Computed values

crystal & space group & method & result \\
\hline
K3Ac(BO3)2 & P-3m1 & r²SCAN + spin-orbit coupling & SOC-induced valence-band spin splitting 0.00 meV; k-linear spin-splitting coefficient of the valence band 0.00 eV Å; spin-orbit-induced spin splitting in the conduction band 0.00 meV; conduction-band spin-splitting coefficient α 0.00 eV Å \\
C4H6O6 & P21 & r²SCAN + spin-orbit coupling & SOC-induced valence-band spin splitting 1 meV; spin-orbit-induced spin splitting in the conduction band 0.00 meV \\
Al2SnSe4 & Cccm & r²SCAN + spin-orbit coupling & SOC-induced valence-band spin splitting 0.00 meV; k-linear spin-splitting coefficient of the valence band 0.00 eV Å; spin-orbit-induced spin splitting in the conduction band 0.00 meV; conduction-band spin-splitting coefficient α 0.00 eV Å \\
C12H6Cl2N4O5 & P-1 & r²SCAN + spin-orbit coupling & SOC-induced valence-band spin splitting 0.00 meV; k-linear spin-splitting coefficient of the valence band 0.00 eV Å; spin-orbit-induced spin splitting in the conduction band 0.00 meV; conduction-band spin-splitting coefficient α 0.00 eV Å \\
BaSn2GeBr8 & P2/m & r²SCAN + spin-orbit coupling & SOC-induced valence-band spin splitting 0.00 meV; k-linear spin-splitting coefficient of the valence band 0.00 eV Å; spin-orbit-induced spin splitting in the conduction band 0.00 meV; conduction-band spin-splitting coefficient α 0.00 eV Å \\
Y2(CN2)3 & R-3c & r²SCAN + spin-orbit coupling & SOC-induced valence-band spin splitting 0.00 meV; k-linear spin-splitting coefficient of the valence band 0.00 eV Å; spin-orbit-induced spin splitting in the conduction band 0.00 meV; conduction-band spin-splitting coefficient α 0.00 eV Å \\
BaBi2S4 & P-6 & r²SCAN + spin-orbit coupling & SOC-induced valence-band spin splitting 1 meV; spin-orbit-induced spin splitting in the conduction band 16 meV \\
CH3N5 & P212121 & r²SCAN + spin-orbit coupling & SOC-induced valence-band spin splitting 0.00 meV; spin-orbit-induced spin splitting in the conduction band 0.00 meV \\